Calculations on Cu2GeSe2S [#9] with DFT (r2SCAN) yield a formation energy of -0.34 eV per atom.
Calculations on CuFeO3 [R-3] with r2SCAN+U+rVV10 yield a formation energy of -1.11 eV per atom.
Calculations on Ta32GaCa7O88 [#1] with DFT (r2SCAN) yield a formation energy of -3.17 eV per atom.
With r2SCAN+rVV10, we obtain for Cd2Hg [#139] a formation energy of -0.01 eV per atom.
With hybrid DFT (HSE06), we obtain for InBi3O6 [#36] a formation energy of -1.15 eV per atom.
With DFT (r2SCAN), we obtain for InCdAu2 [#6] a formation energy of -0.23 eV per atom.
Calculations on In9BaLi3 [#12] with DFT (r2SCAN) yield a formation energy of -0.33 eV per atom.
With DFT (r2SCAN), we obtain for trigonal lanthanum(III) fluoride (spin-unpolarized) a formation energy of -4.51 eV per atom. In the lab, LaF3 (hexagonal, P-3c1) shows a formation enthalpy of -4.4872 eV/atom (298 K).
With DFT (r2SCAN), we obtain for Cd3K2SiP4 [#164] a formation energy of -0.39 eV per atom.
With DFT (r2SCAN), we obtain for SnV64Si31C32 [#187] a formation energy of -0.57 eV per atom.
With DFT (r2SCAN), we obtain for ordered Hf0.5Ti0.5Rh [#123] a formation energy of -0.83 eV per atom.
Calculations on Ag4Mg6Ba [#187] with DFT (r2SCAN) yield a formation energy of -0.17 eV per atom.
With hybrid DFT (HSE06), we obtain for chalcopyrite copper thiogallate a formation energy of -0.73 eV per atom.
With r2SCAN+rVV10, we obtain for Ga3PtTh [#107] a formation energy of -0.86 eV per atom.
With DFT (r2SCAN), we obtain for Zr2Mn3Ni [P63/mmc] a formation energy of -0.24 eV per atom.
Calculations on SnLa2Te [#141] with r2SCAN+rVV10 yield a formation energy of -1.44 eV per atom.
Calculations on NbMgLa2O6 [#14] with DFT (r2SCAN) yield a formation energy of -3.34 eV per atom.
Calculations on LaB6 [Pm-3m] with DFT (r2SCAN) yield a formation energy of -0.63 eV per atom. Experiment gives it a formation enthalpy of -400 kJ/mol (cubic hexaboride).
Calculations on Mg2GaSbN4 [Pmn21] with hybrid DFT (HSE06) yield a formation energy of -0.44 eV per atom.
Calculations on Rh6NbZr [#194] with DFT (r2SCAN) yield a formation energy of -0.65 eV per atom.
Calculations on Sn2Au3La [#71] with DFT (r2SCAN) yield a formation energy of -0.54 eV per atom.
With DFT (r2SCAN), we obtain for BaLi2SiSe4 [#121] a formation energy of -1.43 eV per atom.
Calculations on Al3Fe4 [#139] with DFT (r2SCAN) yield a formation energy of -0.20 eV per atom.
Calculations on Zr3HfN [#31] with DFT (r2SCAN) yield a formation energy of -0.82 eV per atom.